First-principles data

We ran r2SCAN+rVV10 on a surface N atom (bonded to 3 H and Al; donating an H bond to Cl, donating 2 H bonds to N; 0.1 Å below the adsorbate-free surface's top heavy atom) beside reacted HCl (split into Cl (with no bond to the surface) and H (on N)) on AlN(0001) slab with a mixed top termination of 75% Al–NH<sub>2</sub> and 25% Al–NH<sub>3</sub> (coverage 1.00 per nm²) (remark: the slab has an unscreened polarization field; other products may be lower) and found that its shortest N–H bond length is 1.02 angstrom, its largest bonded N–H distance is 1.05 angstrom, its internuclear distance of the nitrogen-aluminum bond is 1.92 angstrom, its shortest H···acceptor distance for H-bonds donated to N is 1.81 angstrom and its H···Cl distance of the donated hydrogen bond is 2.00 angstrom.